Calculated properties

InCu3 (P63/mmc); r²SCAN; formation enthalpy 0.0 eV atom⁻¹
In3Zr5 (Cmmm); r²SCAN; formation enthalpy -0.3 eV atom⁻¹
Sb2SnTeSe4 (P1); rev-vdW-DF2; formation enthalpy -0.1 eV atom⁻¹
AgCuSn (F-43m); PET-MAD-S 1.6 (machine-learned potential); formation enthalpy 0.1 eV atom⁻¹
GaFrSSe (P-1); r²SCAN; formation enthalpy -1.2 eV atom⁻¹
TaRh3 (P63/mmc); HSE; formation enthalpy -0.8 eV atom⁻¹
MoTa3 (P21/m); OFR2 (remark: doubtful: it includes the strain energy of another functional's geometry); formation enthalpy -0.1 eV atom⁻¹
Sb2ScAlO6 (R3m); r²SCAN; formation enthalpy -2.4 eV atom⁻¹